* La-Y-Sn compound La2YSn2 in #127: r²SCAN average Bader volume per La atom 27.1 Å3, average Bader volume per Y atom 27.2 Å3, average Bader volume per Sn atom 39.5 Å3